Ra2LaPaO6 [C2/m] by DFT-r2SCAN => electron occupation of the 5f subshell per protactinium atom 1.5, VBM-referenced center of mass of the occupied Pa 5f partial DOS -1.42 eV, electron occupation of the 2p subshell per oxygen atom 4.9, VBM-referenced center of mass of the occupied O 2p partial DOS -1.58 eV
AgPtAsO₆ [P3̄1c, No. 163] by DFT-r2SCAN => electron occupation of the 4d subshell per silver atom 9.3, Ag 4d-band center vs. EF (occupied states) -3.17 eV, electron occupation of the 5d subshell per platinum atom 7.4, Pt 5d-band center vs. EF (occupied states) -4.41 eV, electron occupation of the 4s subshell per arsenic atom 0.7, As 4s-band center vs. EF (occupied states) -9.83 eV